Simulation summary

LAK on r2SCAN geometries predicts that an In atom (neighbours O at 2.05, 2.10, 2.13, 2.15 and 2.25 Å; nearest metal Ga at 3.04 Å; 4.07 Å from the defect) at an O vacancy (charge +1; the missing O was bonded to 1 In, 1 Ga and 1 Zn; nearest metals In at 1.9 Å, Zn at 2.1 Å, Ga at 2.3 Å, In at 3.0 Å and In at 3.4 Å) in amorphous InGaZnO4 (remark: a learned potential made the glass; it may ionize in a larger cell; this form is never the stable one in HSE06) has an atomic s spin population ρs in the PAW sphere of 0.003 electrons, a p component of the local spin magnetization in the PAW sphere of 0.001 electrons and a d-projected spin population within the atomic PAW sphere of 0.000 electrons.